Q³ α-cristobalite SiO2(101) surface (4.9 SiOH nm⁻²), band of the bend of OH bonded to Al and Si (one mode per cell) at the reacting site after the step Al-O-H* + HfCl4 → Al-O-HfCl3* + HCl (earlier: AlMe3 monomer binds at O-H and loses Me as CH4, then H2O replaces the grafted group's Me with OH, releasing CH4 (twice)), 1.6 nm² supercell; rev-vdW-DF2 (remark: not checked against measurements; the product may have lower forms); per-cell infrared absorption intensity for light polarized normal to the surface 110 km/mol